Calculated properties

compound, symmetry, system, theory, result
LaNiAu2, Cmcm, "(010)-oriented surface, 14.6 Å slab", PET-OMat-S (machine-learned potential), surface energy 0.88 J/m²
Ti3MoC3N, R3m, "carbon-site oxygen (site 1 of 3), on 1 of 12 sublattice sites", HSE06 hybrid DFT, density of states within about 0.4 eV of the Fermi level 0.240 states/eV per atom